DFT results

Within SevenNet-l3i5 (machine-learned potential), CrNbO4 [I-4m2] (+1% biaxial strain in the (110) plane, other dimensions held) is found to have an energy difference ΔE with respect to the unstrained lattice of 2.372 meV atom⁻¹ and a mean biaxial stress (tension positive) of 2.980 GPa.
Within PBEsol+D3(BJ), rhombohedral MgZnO2 [R3m, rhombohedral] (+2.4% biaxial strain in the (0001) plane) is found to have an energy difference ΔE with respect to the unstrained lattice of 9.965 meV atom⁻¹ and a mean biaxial stress (tension positive) of 5.919 GPa.
orthorhombic Na2MgSe2 [Ibam, orthorhombic] (-1.2% uniaxial strain along [001]) was studied in PET-OMat-S (machine-learned potential), where its energy difference ΔE with respect to the unstrained lattice equals 0.334 meV atom⁻¹ and its tension-positive uniaxial stress equals -0.338 GPa.
Within CHGNet 0.3.0 (machine-learned potential), L12 TaIr3 [Pm-3m] (+2.25% biaxial strain in the (001) plane, other dimensions held) is found to have an energy difference ΔE with respect to the unstrained lattice of 24.50 meV atom⁻¹ and a mean biaxial stress (tension positive) of 11.67 GPa.
Within r²SCAN, rhombohedral In4Al4P4Sb3As [R3m, rhombohedral] (+1% biaxial strain in the (0001) plane) is found to have an energy difference ΔE with respect to the unstrained lattice of 2.286 meV atom⁻¹ and a mean biaxial stress (tension positive) of 1.350 GPa.
trigonal Sn3SeTe2 [P-3m1, trigonal] (+1.2% biaxial strain in the (0001) plane) was studied in PBE, where its energy difference ΔE with respect to the unstrained lattice equals 1.897 meV atom⁻¹ and its mean biaxial stress (tension positive) equals 0.770 GPa.
Pt3PdGe2Si2 [Pm] (+1.6% uniaxial strain along [100]) was studied in PET-OMAD-S (machine-learned potential), where its energy difference ΔE with respect to the unstrained lattice equals 1.433 meV atom⁻¹ and its tension-positive uniaxial stress equals 1.849 GPa.
Within PBE, tetragonal PtBi4 [P4/nbm, tetragonal] (+1.8% shear strain between [110] and [001]) is found to have an energy difference ΔE with respect to the unstrained lattice of 0.066 meV atom⁻¹ and a shear stress τ of 0.071 GPa.
Within PET-OMat-S+D3(BJ) (machine-learned potential), InGa3Se2S2 [P3m1] (+1% biaxial strain in the (0001) plane) is found to have an energy difference ΔE with respect to the unstrained lattice of 1.623 meV atom⁻¹ and a mean biaxial stress (tension positive) of 1.061 GPa.
InGaAs2 [P3m1] (-1% biaxial strain in the (0001) plane) was studied in PBE, where its energy difference ΔE with respect to the unstrained lattice equals 2.098 meV atom⁻¹ and its mean biaxial stress (tension positive) equals -1.233 GPa.
rhombohedral Pt3NiAl4 [R3, rhombohedral] (+1% biaxial strain in the (0001) plane, other dimensions held) was studied in PET-OMAD-S (machine-learned potential), where its energy difference ΔE with respect to the unstrained lattice equals 3.369 meV atom⁻¹ and its mean biaxial stress (tension positive) equals 3.786 GPa.
Within MACE-MPA-0 (machine-learned potential), monoclinic TlGaSeTe [C2, monoclinic] (+1.12% shear strain between [100] and [010]) is found to have an energy difference ΔE with respect to the unstrained lattice of 0.094 meV atom⁻¹ and a shear stress τ of 0.085 GPa.
rutile HfO2 [P4_2/mnm, tetragonal] (+3% uniaxial strain along [110]) was studied in SevenNet-0+D3(BJ) (machine-learned potential), where its energy difference ΔE with respect to the unstrained lattice equals 11.96 meV atom⁻¹ and its tension-positive uniaxial stress equals 9.960 GPa.
Within r²SCAN, a 2D slab of Bi2Se2Te (+2% biaxial strain in its plane) is found to have an energy difference ΔE with respect to the unstrained lattice of 5.998 meV atom⁻¹ and a mean in-plane stress (σxx + σyy)/2 (negative in compression) of 1.512 N/m.
rhombohedral Na2TaNbO6 [R3, rhombohedral] (+1.5% uniaxial strain along [0001]) was studied in SevenNet-l3i5 (machine-learned potential), where its energy difference ΔE with respect to the unstrained lattice equals 1.261 meV atom⁻¹ and its tension-positive uniaxial stress equals 2.173 GPa.
Within SevenNet-l3i5 (machine-learned potential), orthorhombic Ba2SrTi3O9 [Cmmm, orthorhombic] (-0.8% uniaxial strain along [100]) is found to have an energy difference ΔE with respect to the unstrained lattice of 0.653 meV atom⁻¹ and a tension-positive uniaxial stress of -2.047 GPa.